Simulation summary

- Ni<sub>3</sub>Zn<sub>2</sub>Ga<sub>2</sub> (R-3m): DFT-r2SCAN ΔE<sub>f</sub> -0.3 eV per atom
- Bi<sub>2</sub>NpO<sub>6</sub> (Pnnm): DFT-r2SCAN ΔE<sub>f</sub> -2.0 eV per atom
- Cs<sub>2</sub>InPu<sub>3</sub>O<sub>12</sub> (C2/m): r2SCAN+U ΔE<sub>f</sub> -2.4 eV per atom
- BaBiS3 (P212121): r2SCAN+rVV10 ΔE<sub>f</sub> -1.3 eV per atom
- Y2MgTe4 (C2/m): r2SCAN+rVV10 ΔE<sub>f</sub> -1.5 eV per atom
- Rb3Y2PaTe6 (C2/m): r2SCAN+rVV10 ΔE<sub>f</sub> -1.5 eV per atom
- BaCa<sub>2</sub>Ga<sub>2</sub> (I4/mmm): DFT-r2SCAN ΔE<sub>f</sub> -0.4 eV per atom
- NpCl<sub>2</sub>F<sub>5</sub> (P-1): r2SCAN+rVV10 ΔE<sub>f</sub> -2.7 eV per atom
- Mg30CoAlO32 (P4/mmm): r2SCAN+U ΔE<sub>f</sub> -3.0 eV per atom
- NiCuGa<sub>4</sub> (I4/mcm): DFT-r2SCAN ΔE<sub>f</sub> -0.2 eV per atom
- CsK<sub>2</sub>TlCl<sub>4</sub> (P2/m): r2SCAN+rVV10 ΔE<sub>f</sub> -2.0 eV per atom
- Rb<sub>2</sub>NiMnS<sub>4</sub> (Fddd): r2SCAN+rVV10 ΔE<sub>f</sub> -1.0 eV per atom